First-principles data

1. Ti3Co4Al5 (Pm): r²SCAN density of states within about 0.4 eV of the Fermi level 0.686 states/eV per atom
2. Sn₃Ge₅CSi₃ (P3m1, no. 156), Al substitutional on Ge (Al_Ge) (site 5 of 5), 6.67% Al substitution: LDA density of states within about 0.4 eV of the Fermi level 0.096 states/eV per atom
3. filled skutterudite LaFe₄Sb₁₂, neutral missing Fe atom (v_Fe), supercell of 34 atoms: PBE density of states within about 0.4 eV of the Fermi level 0.412 states/eV per atom
4. ScTi₃N₄ (Cmmm, no. 65), C substitutional on N (C_N) (next to 1 Sc and 5 Ti), 12.5% C substitution: RPBE density of states within about 0.4 eV of the Fermi level 0.338 states/eV per atom
5. HfWS2Se2 (P3m1), neutral Se vacancy (next to 3 W), 24-atom cell: rVV10 density of states within about 0.4 eV of the Fermi level 0.290 states/eV per atom
6. MoGeSi (I4mm, no. 107): PBE density of states within about 0.4 eV of the Fermi level 0.177 states/eV per atom
7. SmO (Fm-3m, no. 225): PBEsol (remark: doubtful) density of states within about 0.4 eV of the Fermi level 2.575 states/eV per atom, spin polarisation near the Fermi level 93.17 %
8. TaWN₂ (P3m1, no. 156), neutral missing N atom (v_N) (next to 3 Ta and 1 W), (0001)-oriented, in-plane biaxial strain of +0.8%, supercell size 32 atoms: PW91 density of states within about 0.4 eV of the Fermi level 0.480 states/eV per atom
9. GeSi2C2Sn (I-4m2): LDA density of states within about 0.4 eV of the Fermi level 0.136 states/eV per atom
10. ordered TaAs₀.₅P₀.₅ (Imm2, no. 44), neutral missing Ta atom (v_Ta) (next to 4 As and 2 P), supercell of 36 atoms: PBE density of states within about 0.4 eV of the Fermi level 0.361 states/eV per atom
11. MgSnSb₂ (R3m, no. 160), Cu substitutional on Mg (Cu_Mg), 14.3% Cu substitution: r²SCAN density of states within about 0.4 eV of the Fermi level 0.229 states/eV per atom
12. hcp Zn (P63/mmc): LDA (VWN) density of states within about 0.4 eV of the Fermi level 0.201 states/eV per atom
13. SnCoO2 (R-3m): PBEsol density of states within about 0.4 eV of the Fermi level 0.303 states/eV per atom
14. 1T-PtSe₂, Cl substitutional on Se (Cl_Se), (0001)-oriented, in-plane biaxial strain of -1.5%, 1 of 18 sites doped: PBE density of states within about 0.4 eV of the Fermi level 0.293 states/eV per atom
15. C15 HfMo₂, neutral Mo on the Hf site (Mo_Hf), supercell of 24 atoms: PBE density of states within about 0.4 eV of the Fermi level 0.624 states/eV per atom
16. V₂AlO₄ (I4₁/amd, no. 141), neutral Al on the vanadium site (Al_V), supercell of 28 atoms: PBEsol (remark: doubtful) density of states within about 0.4 eV of the Fermi level 0.324 states/eV per atom, spin polarisation near the Fermi level 2.76 %